Computed values

BaSrGe (Pnma)
functional: r2SCAN+SOC
spin splitting ΔEVB: 0.00 meV
α (VB spin splitting): 0.00 eV Å
spin splitting of the conduction band: 0.00 meV
spin-splitting parameter α of the conduction band: 0.00 eV Å

Pd3Au2Zn (Cmmm)
functional: DFT-r2SCAN
ρλ product along the least favorable axis: 14.1 ×10⁻¹⁶ Ω m²